According to r2SCAN on r2SCAN+rVV10 geometries, a Cl atom (in Cl2HOTi; bonded to Ti; one of 2 alike) of the adsorbed product of the step O-TiCl3* + H2O → O-TiCl2(OH)* + HCl (earlier: TiCl4 binds at O-H and loses Cl as HCl) on am-InGaZnO4 with a surface OH concentration of 6.9 per nm² (coverage 0.86 per nm²) (remark: one small patch, and a learned potential made the glass; the surface is metastable, as it has a lower form; the product may have lower forms) has a ground-state Bader charge of Cl of -0.60 e, a Bader charge of Cl with the core hole (hole charge included) of 0.09 e, a change in adsorbate Bader electron population from the ground state to the core-hole state (overestimates electron transfer) of 0.26 and a spread of initial-state Cl 2p3/2 binding-energy shifts over like sites (maximum minus minimum) of 0.33 eV.

According to r2SCAN on r2SCAN+rVV10 geometries, a Cl atom (bonded to 3 W of the surface) of reacted MoO2Cl2 (split into ClMoO2 (on W) and Cl (on W)) on p(2×1)-O/W(110) (0.5 ML, threefold hollow) (coverage 0.88 per nm²) (remark: other products may be lower) has a ground-state Bader charge of Cl of -0.53 e, a Bader charge of Cl with the core hole (hole charge included) of -0.03 e and a change in adsorbate Bader electron population from the ground state to the core-hole state (overestimates electron transfer) of 0.58.

According to r2SCAN on r2SCAN+rVV10 geometries, a Cl atom (bonded to In; accepting 2 H bonds from O) of intact adsorbed InMe2Cl on α-cristobalite SiO2(101) slab with single (Q3) silanols at a coverage of 4.9 nm⁻² (coverage 0.61 per nm²) has a ground-state Bader charge of Cl of -0.70 e, a Bader charge of Cl with the core hole (hole charge included) of 0.05 e and a change in adsorbate Bader electron population from the ground state to the core-hole state (overestimates electron transfer) of 0.11.

At the r2SCAN on r2SCAN+rVV10 geometries level, a Cl atom (bonded to Al; accepting an H bond from O; one of 3 alike) of intact adsorbed AlCl3 on hydroxyl-covered anatase TiO2(001) with a terminal OH density of 4.7 × 10¹⁴ cm⁻² (coverage 0.78 per nm²) (remark: the real surface's full reconstruction is left out) shows a ground-state Bader charge of Cl of -0.79 e, a Bader charge of Cl with the core hole (hole charge included) of 0.03 e, a change in adsorbate Bader electron population from the ground state to the core-hole state (overestimates electron transfer) of 0.10 and a spread of initial-state Cl 2p3/2 binding-energy shifts over like sites (maximum minus minimum) of 0.11 eV.